Relaxed structures from a DFT study of interstitial H near the interface of orthorhombic HfO2(100) on amorphous SiO2

They can include metastable forms and reference structures, such as a clean host or a free molecule. Learned potentials proposed many of the starting structures, and made any amorphous part.

A periodic cell (HHf50O174Si37, charge -1), relaxed in r2SCAN:
262
Lattice="11.2608 0 0 0.0512 11.2991 0 0 0 25.829" pbc="T T T"
O 2.902 5.979 0.135
O 5.007 7.564 0.15
O 6.634 1.098 0.178
O 9.209 1.881 0.341
O 7.278 8.853 0.285
O 4.888 4.168 0.411
O 0.352 6.738 0.358
O 2.594 10.928 0.647
Hf 2.419 1.561 0.86
Hf 9.071 4.107 0.968
Hf 1.133 4.885 0.956
Hf 3.502 9.269 0.958
Hf 11.254 8.64 1.1
Hf 4.637 5.883 1.299
Hf 6.776 10.695 1.273
Hf 5.843 2.814 1.391
Hf 8.225 7.376 1.4
Hf 10.413 0.625 1.501
O 8.717 10.726 1.819
O 4.198 1.663 1.86
O 10.851 3.669 1.852
O 6.581 6.186 1.883
O 1.832 8.413 1.867
O 7.657 3.338 2.441
O 5.301 10.081 2.417
O 0.92 1.091 2.481
O 1.983 3.402 2.491
O 9.924 7.926 2.509
O 3.182 5.575 2.629
O 8.876 5.595 2.586
O 4.168 7.874 2.61
O 11.002 10.187 2.648
O 6.465 1.027 2.746
O 5.273 4.044 3.046
O 0.725 6.098 2.987
O 7.48 8.607 3.01
O 9.748 1.632 3.164
O 3.026 10.697 3.241
Hf 4.585 0.541 3.639
Hf 0.273 2.855 3.621
Hf 7.037 5.116 3.649
Hf 2.41 7.318 3.57
Hf 9.227 9.665 3.695
Hf 5.609 8.579 3.947
Hf 7.902 1.816 4.029
Hf 3.381 4.069 3.994
Hf 10.28 6.291 4.004
Hf 1.241 10.847 4.006
O 3.483 1.985 4.522
O 10.29 4.231 4.535
O 5.789 6.511 4.481
O 1.218 8.738 4.502
O 8.054 11.051 4.551
O 0.495 1.305 5.049
O 9.524 8.077 5.035
O 7.255 3.568 5.065
O 2.727 5.822 5.102
O 5.048 10.331 5.056
O 1.655 3.552 5.245
O 8.418 5.817 5.208
O 3.91 8.071 5.23
O 6.138 1.305 5.33
O 10.647 10.349 5.252
O 4.637 4.261 5.738
O 6.906 8.793 5.698
O 9.102 2.027 5.79
O 0.143 6.509 5.759
O 2.392 11.046 5.813
Hf 4.544 6.333 6.248
Hf 0.066 8.604 6.248
Hf 2.287 1.808 6.29
Hf 9.064 4.083 6.28
Hf 6.817 10.858 6.278
Hf 10.316 0.64 6.603
Hf 1.35 5.126 6.648
Hf 8.076 7.406 6.574
Hf 3.628 9.65 6.604
Hf 5.817 2.887 6.655
O 6.385 6.207 7.111
O 1.905 8.503 7.128
O 4.102 1.738 7.215
O 10.886 3.958 7.179
O 8.633 10.792 7.178
O 0.811 1.15 7.616
O 9.851 7.94 7.63
O 7.597 3.435 7.715
O 3.139 5.646 7.683
O 5.389 10.208 7.667
O 8.743 5.669 7.823
O 4.262 7.949 7.843
O 10.998 10.175 7.802
O 1.978 3.382 7.933
O 6.494 1.157 7.965
O 7.492 8.526 8.347
O 9.727 1.738 8.445
O 5.231 3.945 8.438
O 0.76 6.236 8.364
O 3.068 10.767 8.404
Hf 0.174 2.88 8.938
Hf 6.916 5.208 8.888
Hf 2.495 7.405 8.856
Hf 9.185 9.707 8.857
Hf 4.719 0.641 8.952
Hf 1.21 10.8 9.13
Hf 10.162 6.408 9.162
Hf 7.889 1.927 9.329
Hf 3.407 4.032 9.334
Hf 5.671 8.678 9.279
O 1.207 8.736 9.645
O 5.664 6.578 9.684
O 10.261 4.337 9.822
O 3.505 1.955 9.987
O 8.221 11.214 9.954
O 0.613 1.225 10.115
O 2.715 5.82 10.247
O 9.559 8.145 10.221
O 10.658 10.347 10.333
O 5.12 10.431 10.265
O 7.26 3.709 10.398
O 8.367 5.963 10.379
O 3.861 8.171 10.523
O 6.145 1.454 10.609
O 1.583 3.538 10.618
O 11.254 6.549 11.012
O 6.961 8.917 10.966
O 4.62 4.289 11.056
O 2.24 10.818 11.115
O 9.095 2.205 11.155
Hf 4.444 6.383 11.426
Hf 0.134 8.644 11.411
Hf 2.161 1.558 11.499
Hf 9.001 4.267 11.471
Hf 6.716 10.928 11.648
Hf 9.951 0.418 11.651
Hf 1.226 5.265 11.833
Hf 8.209 7.541 11.822
Hf 5.889 3.042 12.084
O 6.364 6.328 12.148
O 1.821 8.215 12.287
Hf 3.351 9.482 12.26
O 10.809 3.991 12.498
O 0.277 1.481 12.611
O 8.449 11.033 12.574
O 3.006 5.79 12.817
O 3.473 1.005 12.936
O 9.877 8.161 12.864
O 10.984 10.295 12.901
O 8.765 5.789 12.965
O 6.089 1.261 13.114
O 5.176 10.346 13.061
O 1.892 3.274 13.249
O 7.456 3.781 13.206
O 4.609 7.713 13.154
Si 0.275 2.878 13.396
O 7.284 8.235 13.544
O 4.543 3.416 13.581
Si 6.09 7.196 13.559
Si 4.788 0.502 13.753
O 0.796 5.842 13.768
Si 10.331 9.266 13.983
Si 7.806 5.128 14.119
O 2.736 9.854 14.147
Si 2.279 6.11 14.303
Si 3.161 3.502 14.364
O 6.475 5.978 14.61
O 0.333 8.711 14.813
O 10.979 2.696 14.855
Si 1.912 8.914 15.145
O 9.2 9.609 15.091
O 2.884 4.873 15.166
O 2.561 7.425 15.173
O 4.753 0.658 15.385
O 8.707 4.947 15.447
O 2.848 2.337 15.453
O 0.394 0.288 15.914
Si 11.049 1.757 16.166
Si 4.089 1.813 16.34
O 9.498 7.338 16.395
O 5.054 3.127 16.516
O 9.511 1.536 16.616
Si 9.209 8.931 16.574
Si 9.415 5.75 16.672
O 1.837 9.52 16.67
O 10.822 5.016 17.011
Si 0.59 10.456 17.096
O 0.594 2.624 17.269
O 7.5 3.05 17.305
O 7.784 9.147 17.368
O 10.448 9.649 17.361
Si 6.034 3.546 17.731
O 3.65 1.387 17.849
Si 8.708 2.164 17.865
Si 11.104 3.812 18.075
O 6.087 5.122 18.13
O 8.632 5.534 18.052
O 0.846 0.016 18.434
O 8.085 0.965 18.733
O 9.755 3.107 18.679
Si 7.103 8.89 18.842
O 5.562 2.696 19.024
Si 7.345 5.781 18.956
O 5.494 9.037 19.143
O 7.336 7.354 19.224
Si 4.236 1.819 19.318
O 0.754 4.323 19.278
O 1.347 6.894 19.662
O 7.853 9.892 19.865
Si 0.405 10.944 19.926
Si 8.48 0.046 19.996
O 0.656 9.372 20.041
O 4.652 0.479 20.093
O 10.11 11.224 20.098
Si 1.224 5.423 20.334
O 3.312 2.643 20.382
O 7.505 5.056 20.38
O 3.156 8.695 20.45
Si 1.612 8.214 20.569
Si 4.768 8.755 20.591
O 2.688 5.092 20.9
O 1.12 0.512 21.03
O 5.129 4.329 21.173
O 8.001 0.786 21.325
O 5.292 7.4 21.308
Si 3.614 3.891 21.414
O 0.218 5.491 21.605
Si 4.709 0.138 21.681
Si 6.632 4.596 21.656
O 5.202 9.895 21.665
O 1.081 7.908 22.073
O 7.306 3.238 22.182
O 3.297 0.277 22.39
Si 7.232 1.655 22.411
Si 1.746 0.621 22.511
O 5.708 1.134 22.459
O 6.555 5.726 22.813
Si 0.481 6.571 22.798
Si 5.529 6.985 22.866
O 3.423 3.658 23.006
O 1.467 2.098 23.12
O 4.123 6.65 23.571
O 1.147 10.866 23.561
O 10.391 6.703 23.66
O 6.245 8.182 23.712
O 7.992 1.401 23.809
O 1.655 6.143 23.802
H 10.099 0.484 23.914
Si 2.569 2.829 24.121
Si 2.865 6.887 24.604
Si 0.031 0.091 24.655
O 3.393 1.71 24.918
O 2.679 8.421 25.075
Si 5.927 8.641 25.218
Si 7.844 1.928 25.3
Si 10.183 6.391 25.263
O 1.884 3.545 25.439
O 10.651 4.742 25.508
O 7.398 3.44 25.629
O 5.232 10.058 25.579
O 0.478 1.249 25.725
O 8.621 5.87 25.811
O 9.664 7.951 25.792
O 10.917 10.3 25.804

A periodic cell (HHf50O174Si37, charge +1), relaxed in r2SCAN:
262
Lattice="11.2608 0 0 0.0512 11.2991 0 0 0 25.829" pbc="T T T"
O 9.62 8.093 0.043
O 6.656 1.184 0.065
O 11.231 10.259 0.063
O 2.839 6.063 0.197
O 4.882 7.687 0.206
O 9.273 2 0.253
O 7.18 8.844 0.251
O 4.845 4.187 0.421
O 0.291 6.814 0.364
H 9 10.051 0.416
O 2.5 10.965 0.378
Hf 2.445 1.879 0.925
Hf 9.072 4.16 0.929
Hf 1.069 4.974 0.919
Hf 3.517 9.304 1.097
Hf 6.655 10.749 1.105
O 8.767 10.722 1.089
Hf 11.251 8.613 1.24
Hf 10.479 0.714 1.344
Hf 5.886 2.842 1.33
Hf 4.601 5.917 1.292
Hf 8.178 7.412 1.434
O 4.263 1.6 1.763
O 10.868 3.674 1.805
O 6.535 6.247 1.894
O 1.839 8.479 1.931
O 5.268 10.054 2.33
O 0.97 1.092 2.416
O 7.672 3.343 2.397
O 2.026 3.411 2.41
O 6.526 0.964 2.648
O 8.849 5.608 2.566
O 4.141 7.882 2.64
O 9.891 7.904 2.596
O 3.244 5.576 2.688
O 10.833 10.268 2.667
O 0.737 6.099 2.935
O 7.501 8.759 2.945
O 9.739 1.604 3.033
O 5.305 3.984 3.04
O 3.012 10.691 3.032
Hf 4.612 0.517 3.581
Hf 0.281 2.835 3.586
Hf 2.425 7.289 3.638
Hf 7.038 5.095 3.651
Hf 5.643 8.561 3.933
Hf 9.258 9.575 3.856
Hf 7.93 1.815 3.988
Hf 3.432 4.054 4.017
Hf 10.294 6.242 4.018
Hf 1.239 10.824 3.959
O 3.49 1.954 4.433
O 10.299 4.195 4.486
O 5.824 6.519 4.475
O 1.206 8.735 4.478
O 8.107 11.067 4.479
O 0.493 1.27 4.981
O 7.274 3.553 5.042
O 5.066 10.306 4.977
O 2.741 5.801 5.125
O 9.55 8.027 5.093
O 1.671 3.523 5.194
O 8.444 5.789 5.197
O 3.926 8.054 5.221
O 6.152 1.288 5.251
O 10.691 10.308 5.287
O 6.977 8.797 5.632
O 9.13 2.008 5.729
O 4.662 4.248 5.713
O 0.187 6.482 5.723
O 2.441 11.026 5.691
Hf 6.835 10.857 6.247
Hf 2.298 1.777 6.251
Hf 9.071 4.058 6.283
Hf 4.556 6.326 6.271
Hf 0.1 8.571 6.298
Hf 10.32 0.625 6.605
Hf 5.84 2.858 6.639
Hf 8.08 7.376 6.607
Hf 3.646 9.643 6.593
Hf 1.373 5.093 6.662
O 4.117 1.706 7.145
O 10.902 3.936 7.146
O 6.4 6.184 7.098
O 1.937 8.501 7.114
O 8.646 10.761 7.135
O 0.839 1.117 7.565
O 9.871 7.907 7.636
O 5.412 10.191 7.606
O 7.618 3.409 7.69
O 3.165 5.624 7.686
O 8.752 5.644 7.817
O 4.278 7.933 7.82
O 11.003 10.157 7.812
O 6.511 1.14 7.909
O 1.995 3.357 7.899
O 0.776 6.225 8.335
O 7.501 8.505 8.315
O 3.077 10.757 8.348
O 9.743 1.716 8.403
O 5.245 3.901 8.408
Hf 4.737 0.63 8.924
Hf 0.194 2.858 8.927
Hf 6.926 5.174 8.898
Hf 2.519 7.387 8.871
Hf 9.195 9.688 8.863
Hf 1.231 10.77 9.137
Hf 10.177 6.381 9.174
Hf 7.904 1.9 9.325
Hf 3.422 4.007 9.334
Hf 5.686 8.653 9.274
O 1.212 8.711 9.631
O 5.674 6.551 9.66
O 10.279 4.307 9.803
O 3.513 1.928 9.947
O 8.214 11.19 9.905
O 0.625 1.205 10.087
O 2.721 5.8 10.237
O 9.563 8.126 10.212
O 5.138 10.417 10.211
O 10.666 10.329 10.336
O 7.278 3.682 10.381
O 8.382 5.935 10.371
O 3.874 8.151 10.495
O 6.152 1.435 10.57
O 1.601 3.514 10.588
O 6.968 8.894 10.938
O 4.637 4.27 11.029
O 11.26 6.523 11.003
O 9.112 2.173 11.127
O 2.252 10.796 11.092
Hf 4.447 6.366 11.42
Hf 0.136 8.621 11.419
Hf 2.176 1.538 11.487
Hf 9.015 4.242 11.474
Hf 6.718 10.907 11.626
Hf 9.978 0.396 11.665
Hf 1.237 5.239 11.836
Hf 8.216 7.52 11.826
Hf 5.9 3.025 12.086
O 6.365 6.317 12.131
O 1.832 8.185 12.264
Hf 3.351 9.461 12.283
O 10.821 3.957 12.49
O 8.453 11.005 12.536
O 0.302 1.459 12.601
O 3.021 5.769 12.807
O 3.49 0.978 12.908
O 9.882 8.144 12.861
O 10.989 10.27 12.91
O 8.77 5.769 12.954
O 5.189 10.33 13.039
O 6.105 1.239 13.081
O 4.611 7.707 13.132
O 1.912 3.259 13.219
O 7.47 3.767 13.192
Si 0.299 2.854 13.4
Si 6.09 7.184 13.548
O 7.284 8.224 13.525
O 4.55 3.389 13.558
Si 4.805 0.488 13.739
O 0.81 5.82 13.755
Si 10.334 9.24 13.999
Si 7.813 5.116 14.12
O 2.729 9.833 14.144
Si 2.292 6.087 14.3
Si 3.17 3.475 14.356
O 6.47 5.961 14.589
O 0.343 8.672 14.804
O 11.037 2.68 14.867
O 9.207 9.595 15.103
O 2.894 4.846 15.153
O 2.579 7.404 15.16
Si 1.914 8.886 15.153
O 4.772 0.66 15.363
O 2.838 2.299 15.425
O 8.705 4.958 15.449
O 0.406 0.283 15.969
Si 11.04 1.748 16.191
Si 4.087 1.804 16.325
O 9.504 7.339 16.398
O 5 3.157 16.478
O 9.478 1.545 16.559
Si 9.212 8.928 16.599
Si 9.4 5.756 16.69
O 1.846 9.492 16.671
O 10.789 4.993 17.034
Si 0.615 10.435 17.13
O 7.449 3.088 17.202
O 0.543 2.602 17.333
O 7.788 9.139 17.397
O 10.462 9.64 17.373
Si 6 3.602 17.672
O 3.677 1.368 17.836
Si 8.622 2.165 17.779
Si 11.015 3.788 18.11
O 6.067 5.175 18.082
O 8.608 5.575 18.072
O 0.975 11.232 18.494
O 7.942 0.963 18.608
O 9.643 3.084 18.651
Si 7.056 8.911 18.857
O 5.542 2.777 18.984
Si 7.305 5.811 18.956
O 5.436 9.059 19.13
Si 4.251 1.86 19.292
O 7.278 7.379 19.272
O 0.592 4.303 19.365
O 1.19 6.896 19.677
O 9.979 0.018 19.911
Si 8.394 0.111 19.899
O 7.767 9.948 19.879
Si 0.309 10.936 19.936
O 4.75 0.574 20.11
O 0.454 9.357 20.143
O 3.267 2.67 20.321
O 3.027 8.736 20.313
O 7.439 5.059 20.376
Si 1.09 5.433 20.369
Si 1.504 8.228 20.549
Si 4.633 8.781 20.534
O 2.566 5.104 20.904
O 0.942 0.482 21.116
O 5.032 4.399 21.108
O 7.985 0.927 21.211
O 5.107 7.421 21.289
Si 3.534 3.918 21.358
Si 6.527 4.627 21.632
Si 4.686 0.179 21.681
O 0.13 5.532 21.68
O 5.001 9.898 21.656
O 1.131 7.915 22.104
O 7.137 3.266 22.226
O 3.257 0.489 22.309
Si 7.225 1.675 22.382
Si 1.686 0.695 22.512
O 5.765 1.008 22.552
O 6.426 5.767 22.787
Si 0.436 6.634 22.829
Si 5.394 7.016 22.83
O 3.388 3.686 22.968
O 1.393 2.163 23.131
O 4.024 6.715 23.629
O 1.267 10.899 23.633
O 8.112 1.459 23.732
O 10.34 6.863 23.681
O 6.127 8.211 23.684
O 1.557 6.195 23.9
Si 2.529 2.88 24.082
Si 2.773 6.978 24.653
O 3.346 1.784 24.929
Si 7.898 2.003 25.209
O 2.589 8.508 25.158
Si 5.83 8.673 25.178
Si 1.206 11.083 25.215
Si 10.125 6.512 25.258
O 1.886 3.611 25.45
O 10.618 4.841 25.486
O 5.186 10.135 25.535
O 7.415 3.504 25.587
O 0.631 1.267 25.713
O 8.594 5.969 25.804

A periodic cell (HHf50O174Si37, net moment 1 μB), relaxed in r2SCAN:
262
Lattice="11.2608 0 0 0.0512 11.2991 0 0 0 25.829" pbc="T T T"
O 9.635 7.991 0.006
O 11.161 10.232 0.024
O 6.682 1.107 0.118
O 2.861 6.021 0.166
O 4.909 7.646 0.207
O 9.258 1.909 0.297
O 0.329 6.769 0.327
O 7.209 8.819 0.289
O 4.844 4.145 0.418
O 2.446 10.926 0.38
Hf 2.404 1.848 0.936
Hf 9.072 4.121 0.948
Hf 1.082 4.959 0.945
Hf 3.542 9.303 1.085
Hf 11.254 8.585 1.181
Hf 6.81 10.708 1.216
Hf 5.875 2.8 1.348
Hf 4.613 5.881 1.281
Hf 10.422 0.617 1.427
Hf 8.199 7.378 1.411
O 4.225 1.593 1.771
O 10.865 3.682 1.831
O 8.75 10.697 1.751
O 6.552 6.178 1.865
O 1.854 8.421 1.887
O 0.953 1.091 2.44
O 7.675 3.321 2.413
O 2.021 3.398 2.423
O 5.339 10.052 2.378
O 8.863 5.587 2.569
O 4.156 7.884 2.639
O 9.906 7.9 2.552
O 6.473 1.016 2.702
O 3.23 5.568 2.665
O 10.998 10.195 2.663
O 0.729 6.098 2.942
O 5.296 3.978 3.038
O 7.495 8.596 3.017
O 3.028 10.664 3.01
O 9.769 1.615 3.11
Hf 4.606 0.51 3.586
Hf 0.269 2.84 3.602
Hf 7.035 5.095 3.637
Hf 2.423 7.296 3.608
Hf 9.243 9.657 3.706
Hf 7.921 1.808 4.006
Hf 3.424 4.054 4.01
Hf 10.275 6.277 4.008
Hf 5.641 8.555 3.951
Hf 1.268 10.835 3.965
O 3.481 1.951 4.445
O 10.3 4.213 4.508
O 5.797 6.49 4.47
O 1.245 8.744 4.491
O 8.062 11.049 4.516
O 0.509 1.283 5.007
O 7.271 3.556 5.046
O 9.532 8.074 5.045
O 5.046 10.314 5.003
O 2.736 5.803 5.111
O 1.671 3.532 5.206
O 8.435 5.804 5.192
O 3.923 8.048 5.232
O 10.675 10.338 5.24
O 6.148 1.293 5.29
O 4.649 4.24 5.72
O 0.17 6.502 5.724
O 6.911 8.784 5.688
O 2.452 11.035 5.711
O 9.121 2.014 5.752
Hf 0.075 8.598 6.249
Hf 2.297 1.789 6.258
Hf 9.07 4.07 6.273
Hf 4.555 6.321 6.261
Hf 6.824 10.852 6.261
Hf 10.323 0.627 6.591
Hf 5.837 2.865 6.644
Hf 1.361 5.108 6.645
Hf 8.087 7.396 6.577
Hf 3.64 9.636 6.594
O 6.399 6.191 7.096
O 1.915 8.508 7.118
O 8.64 10.775 7.148
O 4.114 1.72 7.169
O 10.897 3.943 7.152
O 0.834 1.125 7.575
O 9.867 7.924 7.623
O 5.397 10.196 7.634
O 7.613 3.418 7.698
O 3.151 5.63 7.678
O 8.752 5.657 7.81
O 4.269 7.934 7.83
O 11 10.166 7.793
O 6.504 1.145 7.934
O 1.988 3.367 7.904
O 0.768 6.225 8.34
O 7.502 8.513 8.329
O 9.74 1.723 8.416
O 5.241 3.924 8.415
O 3.07 10.764 8.361
Hf 4.727 0.633 8.931
Hf 0.185 2.867 8.922
Hf 6.925 5.191 8.885
Hf 2.502 7.395 8.855
Hf 9.191 9.697 8.852
Hf 1.221 10.78 9.124
Hf 10.171 6.396 9.16
Hf 7.901 1.912 9.322
Hf 3.415 4.019 9.325
Hf 5.681 8.664 9.271
O 1.207 8.722 9.634
O 5.672 6.563 9.665
O 10.271 4.321 9.803
O 8.221 11.201 9.925
O 3.511 1.941 9.958
O 0.624 1.213 10.087
O 2.717 5.809 10.234
O 9.561 8.136 10.21
O 5.129 10.424 10.232
O 10.664 10.338 10.326
O 7.271 3.696 10.383
O 8.376 5.949 10.367
O 3.867 8.16 10.503
O 6.151 1.444 10.585
O 1.592 3.525 10.593
O 6.963 8.906 10.948
O 4.628 4.279 11.035
O 11.257 6.536 11
O 9.105 2.189 11.134
O 2.249 10.806 11.094
Hf 4.445 6.374 11.415
Hf 0.132 8.633 11.411
Hf 2.169 1.546 11.483
Hf 9.009 4.255 11.464
Hf 9.961 0.405 11.65
Hf 6.714 10.918 11.632
Hf 1.232 5.251 11.825
Hf 8.211 7.53 11.817
Hf 5.895 3.035 12.079
O 6.363 6.324 12.132
O 1.824 8.202 12.271
Hf 3.35 9.471 12.267
O 10.815 3.973 12.485
O 0.289 1.47 12.594
O 8.448 11.021 12.55
O 3.012 5.782 12.804
O 3.479 0.992 12.916
O 9.875 8.155 12.859
O 10.982 10.284 12.901
O 8.767 5.78 12.952
O 5.18 10.34 13.047
O 6.095 1.252 13.092
O 4.608 7.712 13.136
O 1.903 3.267 13.225
O 7.463 3.775 13.195
Si 0.288 2.865 13.388
Si 6.089 7.191 13.546
O 7.283 8.229 13.528
O 4.545 3.402 13.563
Si 4.794 0.499 13.742
O 0.801 5.832 13.751
Si 10.326 9.255 13.988
Si 7.809 5.125 14.114
O 2.729 9.845 14.141
Si 2.283 6.101 14.293
Si 3.163 3.489 14.353
O 6.469 5.969 14.592
O 0.332 8.695 14.805
O 11.012 2.689 14.853
Si 1.907 8.902 15.145
O 9.198 9.607 15.095
O 2.887 4.862 15.151
O 2.564 7.416 15.16
O 4.761 0.666 15.37
O 2.838 2.321 15.435
O 8.702 4.964 15.446
O 0.397 0.292 15.948
Si 11.038 1.759 16.174
Si 4.086 1.816 16.329
O 9.495 7.349 16.398
O 5.017 3.156 16.488
O 9.483 1.554 16.572
Si 9.204 8.94 16.588
Si 9.399 5.764 16.683
O 1.837 9.508 16.667
O 10.794 5.012 17.025
Si 0.602 10.451 17.117
O 7.464 3.092 17.235
O 0.557 2.619 17.3
O 7.779 9.152 17.387
O 10.45 9.655 17.366
Si 6.008 3.598 17.688
O 3.672 1.385 17.843
Si 8.647 2.176 17.802
Si 11.045 3.804 18.092
O 6.069 5.173 18.092
O 8.611 5.572 18.065
O 0.946 11.27 18.475
O 7.98 0.973 18.637
O 9.681 3.099 18.656
Si 7.06 8.915 18.852
O 5.546 2.771 18.997
Si 7.312 5.813 18.955
O 5.445 9.063 19.142
Si 4.248 1.86 19.303
O 0.658 4.312 19.324
O 7.29 7.382 19.256
O 1.25 6.896 19.664
Si 8.409 0.103 19.924
O 7.781 9.942 19.874
Si 0.328 10.938 19.931
O 10.043 11.292 19.962
O 4.731 0.562 20.111
O 0.508 9.358 20.088
O 3.281 2.67 20.345
Si 1.143 5.43 20.349
O 7.451 5.068 20.375
O 3.061 8.732 20.368
Si 1.53 8.227 20.552
Si 4.67 8.788 20.565
O 2.613 5.106 20.903
O 0.974 0.474 21.108
O 7.978 0.902 21.235
O 5.063 4.378 21.151
O 5.17 7.435 21.308
Si 3.558 3.912 21.389
Si 6.563 4.631 21.648
O 0.164 5.513 21.642
Si 4.687 0.189 21.691
O 5.052 9.915 21.671
O 1.087 7.919 22.085
O 7.201 3.275 22.221
O 3.256 0.457 22.327
Si 7.231 1.684 22.396
Si 1.685 0.683 22.526
O 5.747 1.067 22.538
O 6.478 5.774 22.797
Si 0.446 6.607 22.811
Si 5.442 7.023 22.856
O 3.387 3.674 22.991
O 1.391 2.159 23.125
O 4.062 6.696 23.618
O 1.236 10.899 23.637
O 8.099 1.447 23.746
O 10.346 6.771 23.66
O 6.161 8.214 23.717
O 1.598 6.187 23.85
Si 2.521 2.86 24.1
Si 2.803 6.955 24.64
O 3.315 1.741 24.933
H 8.582 10.454 24.901
O 2.622 8.483 25.139
Si 7.898 1.939 25.245
Si 10.136 6.439 25.248
Si 5.852 8.673 25.218
Si 1.146 11.076 25.224
O 1.88 3.584 25.465
O 10.631 4.785 25.495
O 7.411 3.44 25.608
O 5.192 10.106 25.589
O 0.583 1.243 25.747
O 8.594 5.893 25.797
